PET-OMat-S (machine-learned potential) gives a barium-for-strontium substitution (site 2 of 2) in Cu4Sr3As4 (P-3m1) (1 out of 9) a substitution energy E_sub of 0.2 eV. SevenNet-l3i5 (machine-learned potential) gives Y substituting for Ba in BaCuSi (P213) (1 in 8) a substitution energy E_sub of -0.1 eV.